{"compound": "gas-phase reaction SiBr4 + CH3C(O)OH → SiBr3OC(CH3)(O) + HBr", "method": "transition-state theory with Eckart tunneling on ωB97M-V//ωB97X-D3(BJ)", "remark": "this method missed its lab check on rates; part of the path wasn't followed, so the barrier may be higher", "log10 rate constant (cm3 molecule-1 s-1, 100 °C, high-P limit)": -23.0, "log10 rate constant (cm3 molecule-1 s-1, 200 °C, high-P limit)": -21.3, "log10 rate constant (cm3 molecule-1 s-1, 300 °C, high-P limit)": -20.2, "log10 rate constant (cm3 molecule-1 s-1, 400 °C, high-P limit)": -19.4}
{"compound": "gas-phase protolysis Ru(Me-amd)2(CO)2 + HI → Ru(Me-amd)I(CO)2 + HMe-amd", "system": "HMe-amd: N,N'-dimethylacetamidine, Me-amd: N,N'-dimethylacetamidinate", "method": "transition-state theory with Eckart tunneling on PW6B95-D3(BJ)//ωB97X-D3(BJ)", "remark": "the same calculation in ωB97M-V missed its lab check on rates; overstated, as the saddle lies below the reactants; the pair may be trapped as a complex", "log10 rate constant (cm3 molecule-1 s-1, 100 °C, high-P limit)": -9.8, "log10 rate constant (cm3 molecule-1 s-1, 200 °C, high-P limit)": -10.4, "log10 rate constant (cm3 molecule-1 s-1, 300 °C, high-P limit)": -11.0, "log10 rate constant (cm3 molecule-1 s-1, 400 °C, high-P limit)": -11.4}
{"compound": "gas-phase reaction RuF5 + CH3OH → Ru(CH3O)F4 + HF", "method": "transition-state theory with Eckart tunneling on PBE0-D3(BJ)//ωB97X-D3(BJ)", "remark": "the same calculation in ωB97M-V missed its lab check on rates; in ωB97M-V at 300 °C it's limited by collisions, so only an upper bound; overstated, as the saddle lies below the reactants", "log10 rate constant (cm3 molecule-1 s-1, 100 °C, high-P limit)": -9.4, "log10 rate constant (cm3 molecule-1 s-1, 200 °C, high-P limit)": -9.3, "log10 rate constant (cm3 molecule-1 s-1, 300 °C, high-P limit)": -9.3, "log10 rate constant (cm3 molecule-1 s-1, 400 °C, high-P limit)": -9.3}
{"compound": "gas-phase reaction Mo(CH2CHCH2)4 + N2H4 → Mo(CH2CHCH2)3(NH2NH) + CH3CHCH2", "method": "transition-state theory with Eckart tunneling on PBE0-D3(BJ)//ωB97X-D3(BJ)", "remark": "the same calculation in ωB97M-V missed its lab check on rates", "log10 rate constant (cm3 molecule-1 s-1, 100 °C, high-P limit)": -25.6, "log10 rate constant (cm3 molecule-1 s-1, 200 °C, high-P limit)": -23.3, "log10 rate constant (cm3 molecule-1 s-1, 300 °C, high-P limit)": -21.7, "log10 rate constant (cm3 molecule-1 s-1, 400 °C, high-P limit)": -20.5}
{"compound": "the gas-phase oxidative addition NbCp(CO)3 + CH3CH2I → Nb(C2H5)CpI(CO)3", "method": "transition-state theory with Eckart tunneling on ωB97M-V//ωB97X-D3(BJ)", "remark": "this method missed its lab check on rates; may be far slower at low pressure; backside and radical paths weren't searched", "log10 rate constant (cm3 molecule-1 s-1, 100 °C, high-P limit)": -20.2, "log10 rate constant (cm3 molecule-1 s-1, 200 °C, high-P limit)": -19.2, "log10 rate constant (cm3 molecule-1 s-1, 300 °C, high-P limit)": -18.6, "log10 rate constant (cm3 molecule-1 s-1, 400 °C, high-P limit)": -18.1}
{"compound": "gas-phase reaction MoCl4 + CH3SH → Mo(CH3S)Cl3 + HCl", "method": "transition-state theory with Eckart tunneling on PW6B95-D3(BJ)//ωB97X-D3(BJ)", "remark": "the same calculation in ωB97M-V missed its lab check on rates", "log10 rate constant (cm3 molecule-1 s-1, 100 °C, high-P limit)": -17.2, "log10 rate constant (cm3 molecule-1 s-1, 200 °C, high-P limit)": -16.5, "log10 rate constant (cm3 molecule-1 s-1, 300 °C, high-P limit)": -16.0, "log10 rate constant (cm3 molecule-1 s-1, 400 °C, high-P limit)": -15.6}
{"compound": "Co(CH2CHCH2)(CO)3 + (CH3)3CNH2 → Co((CH3)3CNH)(CO)3 + CH3CHCH2 (protonolysis, gas phase)", "method": "transition-state theory with Eckart tunneling on ωB97M-V//ωB97X-D3(BJ)", "remark": "this method missed its lab check on rates; needs a change of spin, so may be far slower", "log10 k (k in cm³ molecule⁻¹ s⁻¹, 100 °C, triplet path, high-pressure limit)": -31.6, "log10 k (k in cm³ molecule⁻¹ s⁻¹, 200 °C, triplet path, high-pressure limit)": -28.0, "log10 k (k in cm³ molecule⁻¹ s⁻¹, 300 °C, triplet path, high-pressure limit)": -25.6, "log10 k (k in cm³ molecule⁻¹ s⁻¹, 400 °C, triplet path, high-pressure limit)": -23.8}
{"compound": "the gas-phase protolysis MoO2Cl2 + HBr → MoO2BrCl + HCl", "method": "transition-state theory with Eckart tunneling on ωB97M-V//ωB97X-D3(BJ)", "remark": "this method missed its lab check on rates", "log10 rate constant (cm3 molecule-1 s-1, 100 °C, high-P limit)": -21.5, "log10 rate constant (cm3 molecule-1 s-1, 200 °C, high-P limit)": -19.8, "log10 rate constant (cm3 molecule-1 s-1, 300 °C, high-P limit)": -18.6, "log10 rate constant (cm3 molecule-1 s-1, 400 °C, high-P limit)": -17.8}
{"compound": "the gas-phase ligand exchange PtF6 + SiH2Cl2 → PtClF5 + SiH2ClF", "method": "transition-state theory with Eckart tunneling on r2SCAN-D4//ωB97X-D3(BJ)", "remark": "not checked against measurements; in ωB97M-V at 300 °C it's limited by collisions, so only an upper bound; a lower saddle may exist; overstated, as the saddle lies below the reactants; strong spin-orbit coupling is left out", "log10 rate constant (cm3 molecule-1 s-1, 100 °C, high-P limit)": -13.9, "log10 rate constant (cm3 molecule-1 s-1, 200 °C, high-P limit)": -13.8, "log10 rate constant (cm3 molecule-1 s-1, 300 °C, high-P limit)": -13.7, "log10 rate constant (cm3 molecule-1 s-1, 400 °C, high-P limit)": -13.7}
{"compound": "gas-phase reaction MoH2Cp2 + Si(OCH3)(OSiH3)3 → MoH(OSi(OSiH3)3)Cp2 + CH4", "system": "second reactant: a molecular model of a methoxy group; surface modeled: silica", "method": "transition-state theory with Eckart tunneling on PBE0-D3(BJ)//ωB97X-D3(BJ)", "remark": "not checked against measurements", "log10 rate constant (cm3 molecule-1 s-1, 100 °C, high-P limit)": -54.0, "log10 rate constant (cm3 molecule-1 s-1, 200 °C, high-P limit)": -46.2, "log10 rate constant (cm3 molecule-1 s-1, 300 °C, high-P limit)": -41.1, "log10 rate constant (cm3 molecule-1 s-1, 400 °C, high-P limit)": -37.4}
{"compound": "abstraction Nb(CH3)3Cl2(g) + Cl(g) → Nb(CH2)(CH3)2Cl2(g) + HCl(g)", "method": "transition-state theory with Eckart tunneling on PBE0-D3(BJ)//ωB97X-D3(BJ)", "remark": "not checked against measurements", "log10 rate constant (cm3 molecule-1 s-1, 100 °C, high-P limit)": -9.4, "log10 rate constant (cm3 molecule-1 s-1, 200 °C, high-P limit)": -9.4, "log10 rate constant (cm3 molecule-1 s-1, 300 °C, high-P limit)": -9.4, "log10 rate constant (cm3 molecule-1 s-1, 400 °C, high-P limit)": -9.4}
{"compound": "gas-phase reaction Nb((CH3)3CN)(N(CH3)2)3 + N2H4 → Nb((CH3)3CNH)(N(CH3)2)3(NH2NH)", "method": "transition-state theory with Eckart tunneling on PW6B95-D3(BJ)//ωB97X-D3(BJ)", "remark": "not checked against measurements; may be far slower at low pressure", "log10 rate constant (cm3 molecule-1 s-1, 100 °C, high-P limit)": -25.2, "log10 rate constant (cm3 molecule-1 s-1, 200 °C, high-P limit)": -23.1, "log10 rate constant (cm3 molecule-1 s-1, 300 °C, high-P limit)": -21.6, "log10 rate constant (cm3 molecule-1 s-1, 400 °C, high-P limit)": -20.6}
{"compound": "gas-phase protolysis Pt(acac)2 + H2O2 → Pt(acac)(OOH) + Hacac", "system": "Hacac: acetylacetone (enol), acac: acetylacetonate", "method": "transition-state theory with Eckart tunneling on PW6B95-D3(BJ)//ωB97X-D3(BJ)", "remark": "the same calculation in ωB97M-V missed its lab check on rates; in ωB97M-V at 300 °C it's limited by the products' separation, so only an upper bound; part of the path wasn't followed, so the barrier may be higher; a far lower saddle may exist; a second search found a slower path, over a saddle", "log10 rate constant (cm3 molecule-1 s-1, 100 °C, high-P limit)": -25.0, "log10 rate constant (cm3 molecule-1 s-1, 200 °C, high-P limit)": -21.2, "log10 rate constant (cm3 molecule-1 s-1, 300 °C, high-P limit)": -18.8, "log10 rate constant (cm3 molecule-1 s-1, 400 °C, high-P limit)": -17.6}
{"compound": "gas-phase reaction MoO(OH)3Cl + H2O → MoO(OH)4 + HCl", "method": "transition-state theory with Eckart tunneling on ωB97M-V//ωB97X-D3(BJ)", "remark": "this method missed its lab check on rates", "log10 rate constant (cm3 molecule-1 s-1, 100 °C, high-P limit)": -15.4, "log10 rate constant (cm3 molecule-1 s-1, 200 °C, high-P limit)": -15.0, "log10 rate constant (cm3 molecule-1 s-1, 300 °C, high-P limit)": -14.8, "log10 rate constant (cm3 molecule-1 s-1, 400 °C, high-P limit)": -14.6}
{"compound": "gas-phase ligand exchange Sc(MeCp)3 + Al(CH3)3 → Sc(MeCp)2(CH3) + Al(MeCp)(CH3)2", "method": "transition-state theory with Eckart tunneling on r2SCAN-D4//ωB97X-D3(BJ)", "remark": "not checked against measurements; overstated, as the saddle lies below the reactants", "log10 rate constant (cm3 molecule-1 s-1, 100 °C, high-P limit)": -16.6, "log10 rate constant (cm3 molecule-1 s-1, 200 °C, high-P limit)": -16.4, "log10 rate constant (cm3 molecule-1 s-1, 300 °C, high-P limit)": -16.2, "log10 rate constant (cm3 molecule-1 s-1, 400 °C, high-P limit)": -16.0}
{"compound": "gas-phase reaction of Pt(CH2CHCH2)2 with H2O giving the oxidative-addition product PtH(CH2CHCH2)2(OH)", "method": "transition-state theory with Eckart tunneling on PBE0-D3(BJ)//ωB97X-D3(BJ)", "remark": "the same calculation in ωB97M-V missed its lab check on rates; part of the path wasn't followed, so the barrier may be higher; may be far slower at low pressure", "log10 rate constant (cm3 molecule-1 s-1, 100 °C, high-P limit)": -39.6, "log10 rate constant (cm3 molecule-1 s-1, 200 °C, high-P limit)": -33.9, "log10 rate constant (cm3 molecule-1 s-1, 300 °C, high-P limit)": -30.1, "log10 rate constant (cm3 molecule-1 s-1, 400 °C, high-P limit)": -27.5}
{"compound": "gas-phase reaction ZrCl3I + HI → ZrCl2I2 + HCl", "method": "transition-state theory with Eckart tunneling on CCSD(T)//ωB97X-D3(BJ)", "remark": "the same calculation in ωB97M-V missed its lab check on rates; its basis overbinds saddles with such heavy atoms, so the barrier is probably too low", "log10 rate constant (cm3 molecule-1 s-1, 100 °C, high-P limit)": -18.1, "log10 rate constant (cm3 molecule-1 s-1, 200 °C, high-P limit)": -17.0, "log10 rate constant (cm3 molecule-1 s-1, 300 °C, high-P limit)": -16.2, "log10 rate constant (cm3 molecule-1 s-1, 400 °C, high-P limit)": -15.7}
{"compound": "gas-phase reaction of NiCl2 with CH4 giving the oxidative-addition product NiH(CH3)Cl2", "method": "transition-state theory with Eckart tunneling on CCSD(T)//ωB97X-D3(BJ)", "remark": "the same calculation in ωB97M-V missed its lab check on rates; needs a change of spin, so may be far slower; may be far slower at low pressure; a path in another spin may be far faster; its basis overbinds saddles with such heavy atoms, so the barrier is probably too low", "log10 k (k in cm³ molecule⁻¹ s⁻¹, 100 °C, triplet path, high-pressure limit)": -45.4, "log10 k (k in cm³ molecule⁻¹ s⁻¹, 200 °C, triplet path, high-pressure limit)": -37.8, "log10 k (k in cm³ molecule⁻¹ s⁻¹, 300 °C, triplet path, high-pressure limit)": -32.9, "log10 k (k in cm³ molecule⁻¹ s⁻¹, 400 °C, triplet path, high-pressure limit)": -29.4}
{"compound": "vapor-phase protonolysis MeCpPtMe3 + PH3 → Pt(CH3)3(PH2) + MeCpH", "system": "MeCpH: 1-methylcyclopentadiene", "method": "transition-state theory with Eckart tunneling on ωB97M-V//ωB97X-D3(BJ)", "remark": "this method missed its lab check on rates", "log10 rate constant (cm3 molecule-1 s-1, 100 °C, high-P limit)": -28.6, "log10 rate constant (cm3 molecule-1 s-1, 200 °C, high-P limit)": -25.5, "log10 rate constant (cm3 molecule-1 s-1, 300 °C, high-P limit)": -23.4, "log10 rate constant (cm3 molecule-1 s-1, 400 °C, high-P limit)": -21.9}
{"compound": "gas-phase protolysis MoH2(EtCp)2 + N2H4 → MoH(NH2NH)(EtCp)2 + H2", "method": "transition-state theory with Eckart tunneling on PBE0-D3(BJ)//ωB97X-D3(BJ)", "remark": "the same calculation in ωB97M-V missed its lab check on rates", "log10 rate constant (cm3 molecule-1 s-1, 100 °C, high-P limit)": -48.5, "log10 rate constant (cm3 molecule-1 s-1, 200 °C, high-P limit)": -41.5, "log10 rate constant (cm3 molecule-1 s-1, 300 °C, high-P limit)": -36.8, "log10 rate constant (cm3 molecule-1 s-1, 400 °C, high-P limit)": -33.5}
{"compound": "gas-phase reaction C6H5NH2 + SiCl(OSiH3)3 → HCl + Si(OSiH3)3(NHC6H5)", "system": "second reactant: a molecular model of a chloride; surface modeled: silica", "method": "transition-state theory with Eckart tunneling on ωB97M-V//ωB97X-D3(BJ)", "remark": "not checked against measurements", "log10 rate constant (cm3 molecule-1 s-1, 100 °C, high-P limit)": -23.1, "log10 rate constant (cm3 molecule-1 s-1, 200 °C, high-P limit)": -21.9, "log10 rate constant (cm3 molecule-1 s-1, 300 °C, high-P limit)": -21.0, "log10 rate constant (cm3 molecule-1 s-1, 400 °C, high-P limit)": -20.4}
{"compound": "gas-phase reaction WOF3I + HI → WOF2I2 + HF", "method": "transition-state theory with Eckart tunneling on r2SCAN-D4//ωB97X-D3(BJ)", "remark": "the same calculation in ωB97M-V missed its lab check on rates", "log10 rate constant (cm3 molecule-1 s-1, 100 °C, high-P limit)": -20.2, "log10 rate constant (cm3 molecule-1 s-1, 200 °C, high-P limit)": -18.9, "log10 rate constant (cm3 molecule-1 s-1, 300 °C, high-P limit)": -18.0, "log10 rate constant (cm3 molecule-1 s-1, 400 °C, high-P limit)": -17.4}
{"compound": "the gas-phase protolysis PtH2(MeCp)(CH3) + H2 → PtH3(MeCp) + CH4", "method": "transition-state theory with Eckart tunneling on PW6B95-D3(BJ)//ωB97X-D3(BJ)", "remark": "the same calculation in ωB97M-V missed its lab check on rates; part of the path wasn't followed, so the barrier may be higher", "log10 rate constant (cm3 molecule-1 s-1, 100 °C, high-P limit)": -38.7, "log10 rate constant (cm3 molecule-1 s-1, 200 °C, high-P limit)": -33.0, "log10 rate constant (cm3 molecule-1 s-1, 300 °C, high-P limit)": -29.2, "log10 rate constant (cm3 molecule-1 s-1, 400 °C, high-P limit)": -26.6}
{"compound": "gas-phase protolysis MoH(CH3O)Cp2 + CH3OH → Mo(CH3O)2Cp2 + H2", "method": "transition-state theory with Eckart tunneling on r2SCAN-D4//ωB97X-D3(BJ)", "remark": "the same calculation in ωB97M-V missed its lab check on rates", "log10 rate constant (cm3 molecule-1 s-1, 100 °C, high-P limit)": -37.4, "log10 rate constant (cm3 molecule-1 s-1, 200 °C, high-P limit)": -32.5, "log10 rate constant (cm3 molecule-1 s-1, 300 °C, high-P limit)": -29.2, "log10 rate constant (cm3 molecule-1 s-1, 400 °C, high-P limit)": -26.9}
{"compound": "protolysis CrO2Cl2 + HN(CH3)2 → CrO2(N(CH3)2)Cl + HCl (gas phase)", "method": "transition-state theory with Eckart tunneling on CCSD(T)//ωB97X-D3(BJ)", "remark": "the same calculation in ωB97M-V missed its lab check on rates; its basis overbinds saddles with such heavy atoms, so the barrier is probably too low", "log10 rate constant (cm3 molecule-1 s-1, 100 °C, high-P limit)": -17.9, "log10 rate constant (cm3 molecule-1 s-1, 200 °C, high-P limit)": -17.2, "log10 rate constant (cm3 molecule-1 s-1, 300 °C, high-P limit)": -16.7, "log10 rate constant (cm3 molecule-1 s-1, 400 °C, high-P limit)": -16.3}
{"compound": "gas-phase reaction (CH3C5H4)Rh(C6H8) + HCOOH → Rh(HCOO)(C6H8) + CH3C5H5", "system": "MeCpH: 1-methylcyclopentadiene, chd: 1,3-cyclohexadiene", "method": "transition-state theory with Eckart tunneling on ωB97M-V//ωB97X-D3(BJ)", "remark": "this method missed its lab check on rates", "log10 rate constant (cm3 molecule-1 s-1, 100 °C, high-P limit)": -30.6, "log10 rate constant (cm3 molecule-1 s-1, 200 °C, high-P limit)": -27.4, "log10 rate constant (cm3 molecule-1 s-1, 300 °C, high-P limit)": -25.2, "log10 rate constant (cm3 molecule-1 s-1, 400 °C, high-P limit)": -23.7}
{"compound": "gas-phase reaction Ta(CH3O)2Cl3 + CH3OH → Ta(CH3O)3Cl2 + HCl", "method": "transition-state theory with Eckart tunneling on r2SCAN-D4//ωB97X-D3(BJ)", "remark": "the same calculation in ωB97M-V missed its lab check on rates; overstated, as the saddle lies below the reactants", "log10 rate constant (cm3 molecule-1 s-1, 100 °C, high-P limit)": -12.9, "log10 rate constant (cm3 molecule-1 s-1, 200 °C, high-P limit)": -13.2, "log10 rate constant (cm3 molecule-1 s-1, 300 °C, high-P limit)": -13.3, "log10 rate constant (cm3 molecule-1 s-1, 400 °C, high-P limit)": -13.4}
{"compound": "abstraction Al(C2H5)3(g) + Br(g) → Al(C2H4)(C2H5)2(g) + HBr(g)", "method": "transition-state theory with Eckart tunneling on ωB97M-V//ωB97X-D3(BJ)", "remark": "overstated, as the saddle lies below the reactants; the pair may be trapped as a complex", "log10 rate constant (cm3 molecule-1 s-1, 100 °C, high-P limit)": -13.2, "log10 rate constant (cm3 molecule-1 s-1, 200 °C, high-P limit)": -13.1, "log10 rate constant (cm3 molecule-1 s-1, 300 °C, high-P limit)": -12.9, "log10 rate constant (cm3 molecule-1 s-1, 400 °C, high-P limit)": -12.8}
{"compound": "the gas-phase reaction Si(OCH3)3(CH2CH2CH3) + cyclo[NHSiH2NHSiH2] → Si(OCH3)2(CH2CH2CH3)(NHSiH2NHSiH2OCH3)", "system": "second reactant: a molecular model of a silazane ring of two Si; surface modeled: silicon nitride", "method": "transition-state theory with Eckart tunneling on ωB97M-V//ωB97X-D3(BJ)", "remark": "not checked against measurements; a structure keeps a stray imaginary mode; a lower saddle may exist", "log10 rate constant (cm3 molecule-1 s-1, 100 °C, high-P limit)": -20.5, "log10 rate constant (cm3 molecule-1 s-1, 200 °C, high-P limit)": -19.8, "log10 rate constant (cm3 molecule-1 s-1, 300 °C, high-P limit)": -19.3, "log10 rate constant (cm3 molecule-1 s-1, 400 °C, high-P limit)": -19.0}
{"compound": "gas-phase ligand-exchange reaction VCl4 + SiH(CH3)3 → VHCl3 + SiCl(CH3)3", "method": "transition-state theory with Eckart tunneling on PBE0-D3(BJ)//ωB97X-D3(BJ)", "remark": "not checked against measurements", "log10 rate constant (cm3 molecule-1 s-1, 100 °C, high-P limit)": -24.2, "log10 rate constant (cm3 molecule-1 s-1, 200 °C, high-P limit)": -22.2, "log10 rate constant (cm3 molecule-1 s-1, 300 °C, high-P limit)": -20.8, "log10 rate constant (cm3 molecule-1 s-1, 400 °C, high-P limit)": -19.8}
{"compound": "gas-phase reaction NbF5 + HBr → NbBrF4 + HF", "method": "transition-state theory with Eckart tunneling on PW6B95-D3(BJ)//ωB97X-D3(BJ)", "remark": "the same calculation in ωB97M-V missed its lab check on rates", "log10 rate constant (cm3 molecule-1 s-1, 100 °C, high-P limit)": -17.8, "log10 rate constant (cm3 molecule-1 s-1, 200 °C, high-P limit)": -16.8, "log10 rate constant (cm3 molecule-1 s-1, 300 °C, high-P limit)": -16.1, "log10 rate constant (cm3 molecule-1 s-1, 400 °C, high-P limit)": -15.6}
{"compound": "gas-phase reaction MoF6 + CH3SH → Mo(CH3S)F5 + HF", "method": "transition-state theory with Eckart tunneling on PBE0-D3(BJ)//ωB97X-D3(BJ)", "remark": "the same calculation in ωB97M-V missed its lab check on rates", "log10 rate constant (cm3 molecule-1 s-1, 100 °C, high-P limit)": -22.1, "log10 rate constant (cm3 molecule-1 s-1, 200 °C, high-P limit)": -20.4, "log10 rate constant (cm3 molecule-1 s-1, 300 °C, high-P limit)": -19.3, "log10 rate constant (cm3 molecule-1 s-1, 400 °C, high-P limit)": -18.5}